First-principles data

Within r2SCAN, a (10-10) slab of hexagonal N₅Nb₄V in P6₃/mmc is found to have a work function φ of 4.88 eV.
Within r2SCAN, TiTaN2 in R-3m is found to have a heat of formation of -1.49 eV atom⁻¹.
Within r2SCAN, a (310) slab of cubic SnV₃ in Pm-3n is found to have a work function φ of 3.99 eV.
SrScZrAs3 in P21/m was studied in the RPA on formation and cohesion (on r2SCAN's orbitals), where its RPA atomization energy per atom equals 4.62 eV atom⁻¹.
Within PBEsol, a (105) slab of tetragonal FeSc in I4/mcm is found to have a surface energy σ of 1.62 J/m^2.
Within r2SCAN, SrZrN2 in P-6m2 is found to have a calculated min. direct gap of 0.77 eV.